First-principles data

| compound | case | functional | remark | ²H quadrupolar coupling constant (C_Q) [MHz] | electric-field-gradient (EFG) asymmetry η |
|---|---|---|---|---|---|
| a-InGaZnO4 (cooling rate 270 K/ps) | H atom (of a hydroxyl; nearest O at 0.970 and 2.08 Å; its O has In at 2.14 Å (which has 6 O), In at 2.45 Å (6 O)) at interstitial H (charge -1; as a hydroxyl; nearest metals Zn at 2.5 Å, In at 2.7 Å, Ga at 2.9 Å, In at 3.0 Å and In at 3.0 Å) | r2SCAN meta-GGA | such values missed their lab check, which had only other elements; a learned potential made the glass; it may ionize in a larger cell; metals trap two of the electrons, and in HSE06 such forms are almost never as stable as charge +1 | 0.281 | 0.03 |